Calculated properties

DFT (r2SCAN) predicts that YSc3Ir2 [Pmc21] has a reflectance trough wavelength of 400 nm and a R_min at the reflectivity dip of 44 %.
DFT (r2SCAN) predicts that the 119Sn Mössbauer spectrum of CaIn15Sn4 [P4/mmm] has a mean IS (vs. CaSnO3 or SnO2) of 2.83 mm/s.
r2SCAN+U predicts that KAlVF6 [Imma] has a F 2p electron count per atom (filled states) of 5.7 and a barycentre of the filled part of the F 2p band referenced to the valence band edge Ev of -6.66 eV.
DFT (r2SCAN) gives Li2La2O2TeSe [P4mm] an O NQCC (absolute value) of 0.190 MHz, a max. NQR freq. (O) of 0.051 MHz, an electric field gradient Vzz at Te of 5.44 ×10²¹ V/m², an EFG asymmetry parameter η at the Te site of 0.00, an electric field gradient Vzz at Se of -2.93 ×10²¹ V/m² and an EFG asymmetry parameter η at the Se site of 0.00.
r2SCAN+rVV10 predicts that Ba2SrTe2 (barium strontium telluride) [P4/mbm] has an interband ε2 at 3 eV of 2.5 and an interband ε2 at 5 eV of 8.6.
r2SCAN+rVV10 predicts that CaYAgSe3 [P21/m] has a hole effective mass along the b axis of 0.30 m₀, an effective mass of holes at 6° to the bc-plane normal of 2.0 m₀ and a valence-band hole effective mass at an angle of 6° to c of 15 m₀.
r2SCAN+rVV10 gives C6H8N10S2Zn [P-1] a first-order pressure coefficient of the electronic gap of -118 meV/GPa, a computed bandgap volume deformation potential αV of 1.63 eV, a computed volume deformation potential of the minimum direct band gap of 1.63 eV and a modulus of hydrostatic compression of 13.9 GPa.
hybrid DFT (HSE06) predicts that TlCuOsBr6 (thallium copper osmium bromide) [P312] has a computed VBM–CBM gap of 0.45 eV.
DFT (r2SCAN) predicts that Mg2Ni3Si2 [Pmma] has a density of states at the Fermi level of 0.37 per eV per atom.
Experimentally, Ca2Si (Pnma) has a band gap of 0.9 eV (298 K, from conductivity slope or optical absorption edge, not stated which). DFT (r2SCAN) predicts that Ca2Si [Fm-3m] has a computed smallest valence-to-conduction band separation at the same k-point of 0.78 eV.
DFT (r2SCAN) gives Ca4Ga3Ge (calcium gallium germanide) [Pmm2] a formation energy from the elements of -0.61 eV/atom.
DFT (r2SCAN) predicts that the Co-Rh compound Co3Rh2 [C2/m] has a Co 3d electron count per atom (filled states) of 7.6, an occupied Co 3d band center relative to the Fermi level of -2.94 eV, a Rh 4d electron count per atom (filled states) of 8.4 and an occupied Rh 4d band center relative to the Fermi level of -3.10 eV.
DFT (r2SCAN) predicts that ScGeTe [P4/nmm] has a mean imaginary dielectric constant ε₂ due to interband transitions at wavelengths of 800 to 2500 nm of 18.
r2SCAN+rVV10 gives CsNaTcO4 (cesium sodium technetium oxide) [I-4] a mean atomic volume of 23.6 Å3/atom.
DFT (r2SCAN) predicts that the Au-Ga-Bi compound Au5GaBi [P4/mmm] has a resistivity–mean free path product along the worst axis of 14.2 ×10⁻¹⁶ Ω m².
r2SCAN+rVV10 predicts that UH12C8O6 [P-1] has an E_above_hull of 107 meV atom⁻¹, an E_coh of 5.01 eV/atom, a mass per unit volume of 3.07 g/cm³ and a spin-orbit-corrected formation energy per atom of -0.829 eV/atom.
r2SCAN+rVV10 predicts that AgCuIn2Se4 [I-42m] has an elastic constant C11 of 74.3 GPa, an elastic constant C12 of 54.8 GPa, an elastic constant C13 of 52.5 GPa, an elastic constant C33 of 72.0 GPa, an elastic constant C44 of 24.7 GPa and an elastic constant C66 of 26.1 GPa.
DFT (r2SCAN) gives B1 CHf a reflectivity for light of wavelength 450 nm of 39 %, a reflectivity for light of wavelength 550 nm of 42 %, a reflectivity for light of wavelength 633 nm of 45 % and a reflectivity for light of wavelength 650 nm of 46 %.
DFT (r2SCAN) gives AgCl2F4Pd [P-1] a mean Bader atomic volume of silver of 16.4 Å^3, a mean Bader atomic volume of palladium of 11.2 Å^3, a mean Bader atomic volume of chlorine of 23.1 Å^3 and a mean Bader atomic volume of fluorine of 13.5 Å^3.
r2SCAN+U+rVV10 shifted to the HSE06 gap predicts that Li2CaMnCl8 (lithium calcium manganese chloride) [P-1] has a real part of the refractive index at 589 nm with the electric field 53° off the b axis of 2.08, a refractive index at 589 nm at 32° to the c axis of 2.22 and an index of refraction at 589 nm approximately perpendicular to the bc-plane of 2.29.
DFT (r2SCAN) gives the Ca-Rh-In compound Ca2Rh2In [Immm] (remark: metallic, and in good metals electrons carry most of the heat) a bulk-to-shear modulus ratio of 2.40, a speed of longitudinal sound waves of 4.48 km s⁻¹, a speed of sound (transverse waves) of 2.32 km s⁻¹, an average sound velocity of 2.59 km s⁻¹, a θD of 276 K and a theoretical minimum κL of 0.65 W/(m·K).
r2SCAN+rVV10 gives Li4SmY3Te8 (lithium samarium yttrium telluride) [R-3m] a Li–Te nearest-neighbor distance of 3.01 angstrom, an Y–Te nearest-neighbor distance of 3.08 angstrom and a Sm–Te nearest-neighbor distance of 3.11 angstrom.
r2SCAN+U predicts that Mn7F16 (manganese fluoride) [R-3] has an electron effective mass for density of states calculations of 13 m₀, an effective conduction band density of states (300 K) of 1.1e+21 per cm³, an energy offset of the next same-spin conduction band of 0.00 eV, a hole effective mass mp* of 7.9 m₀, an effective hole mass for density of states calculations of 10 m₀ and a valence band effective density of states Nv at 300 K of 8.3e+20 per cm³.
r2SCAN shifted to the HSE06 gap gives Li3YBi2Se6 (lithium yttrium bismuth selenide) [C2/m] a n∞ of 3.03, a high-frequency relative permittivity of 9.18, a 589 nm refractive index of 3.48, an optical birefringence (λ → ∞) of 0.150, a birefringence at 589 nm of 0.250 and an absorption threshold for vertical transitions at α = 1 μm⁻¹ of 2.69 eV.